Computed values

1. InGa2P2As (space group P3m1): PET-MAD-S 1.6 (machine-learned potential) incompressibility 68 GPa